[r2SCAN with half a core hole] InGaZnO4 in the amorphous phase, O atom (neighbours Ga at 1.85 Å (which has 4 O), In at 2.06 Å (5 O), In at 2.13 Å (6 O)), non-defective cell, melt-quench realization 5, spectrum broadened by 1 eV, photon energies calibrated using the experimental ZnO peak (remark: such values missed their lab check; a learned potential made the glass): leading-edge position of the O K-edge XAS at σ_abs = 0.25 Mb = 531.89 eV, O K-edge absorption centroid position in the 528–548 eV window = 538.81 eV, 1st peak energy in O K-XANES (of 2 peaks) = 534.1 eV, absorption peak position E_peak at the O K edge (peak 2 of 2) = 538.2 eV